Simulation summary

| Compound | Space group | Functional | Result |
|---|---|---|---|
| MnN2S2 | P-1, triclinic | r2SCAN+rVV10 | DOS effective mass m*_DOS (holes) 1.6 m_0; VB effective density of states at 300 K 4.8e+19 cm⁻³; splitting between the top valence band and the next same-spin band 0.02 eV |
| RuOClF | Imm2, orthorhombic | r2SCAN+rVV10 | DOS effective mass m*_DOS (holes) 6.9 m_0; VB effective density of states at 300 K 4.5e+20 cm⁻³; splitting between the top valence band and the next same-spin band 0.01 eV |
| C15H10CsNO4 | P2_1, monoclinic | r2SCAN+rVV10 | DOS effective mass m*_DOS (holes) 3.9 m_0; VB effective density of states at 300 K 1.9e+20 cm⁻³; energy separation between the two highest valence bands 0.01 eV |
| C5H3AgN6 | P2_1/c, monoclinic | r2SCAN+rVV10 | DOS effective mass m*_DOS (holes) 2.6 m_0; VB effective density of states at 300 K 1.1e+20 cm⁻³; energy separation between the two highest valence bands 0.00 eV |
| VLiCl4 | P-1, triclinic | r2SCAN+U+rVV10 | DOS effective mass m*_DOS (holes) 5.4 m_0; VB effective density of states at 300 K 3.1e+20 cm⁻³; splitting between the top valence band and the next same-spin band 0.44 eV |
| Pb2SrO2Cl2 | C2/m, monoclinic | r2SCAN+rVV10 | DOS effective mass m*_DOS (holes) 5.2 m_0; VB effective density of states at 300 K 3e+20 cm⁻³; energy separation between the two highest valence bands 0.62 eV |
| CuPb3O4 | Cmcm, orthorhombic | r2SCAN+rVV10 | DOS effective mass m*_DOS (holes) 3.6 m_0; VB effective density of states at 300 K 1.7e+20 cm⁻³; splitting between the top valence band and the next same-spin band 0.00 eV |
| LiSnBr3 | Cmc21 | r2SCAN+rVV10 | DOS effective mass m*_DOS (holes) 4.2 m_0; VB effective density of states at 300 K 2.2e+20 cm⁻³; energy separation between the two highest valence bands 0.20 eV |